With a learned potential, which relaxed it where DFT didn't, we obtain for the titanium tungsten germanide Ti$_2$WGe$_2$ [P4/mbm, tetragonal] a volume from machine-learning force field relaxation without DFT refinement of 15.38 Å³ per atom, a formation energy E$_f$ from a purely MLIP-based relaxation of -0.480 eV/atom and an energy above the convex hull after relaxation with a machine-learned potential alone of 13 meV per atom.
Calculations on the barium manganese cadmium antimonide Ba$_3$Mn$_2$Cd$_4$Sb$_6$ [I4/mmm, tetragonal] with r2SCAN+rVV10, averaged at 300 K yield an average hole effective mass of 0.58 mₑ.
Calculations on monoclinic copper difluoride with r2SCAN+rVV10 yield a crystallographic density D$_x$ of 4.98 g/cm³, a formation energy with respect to competing phases of -193 meV per atom and an atomisation energy per atom of 3.82 eV/atom. In the lab, CuF2 (P21/c) shows a density of 4.85 g/cm³ and a cohesive energy of 3.55 eV per atom (heats of formation).
With r2SCAN+rVV10, we obtain for Ta$_2$B$_2$O$_7$(C$_2$O$_4$) [Cm, monoclinic] a formation energy of -2.31 eV/atom.
Calculations on Na2MgSiS4 [Pc] with r²SCAN yield a crystallographic density D$_x$ of 1.99 g/cm³, a formation energy with respect to competing phases of 28 meV per atom and an atomisation energy per atom of 3.83 eV/atom.
With r²SCAN, we obtain for HfGeAs [P4/nmm, tetragonal] a ρ(300 K) for 8 nm × 8 nm wire from r2SCAN of 31.1 μΩ·cm.
Calculations on dilithium tungstate (Li$_2$WO$_4$) [P2$_1$2$_1$2$_1$, orthorhombic] with r²SCAN yield a net magnetization of 0.00 μ_B/atom.
With r²SCAN, we obtain for YBiCu2S4 [P3m1] a crystallographic density D$_x$ of 5.48 g/cm³.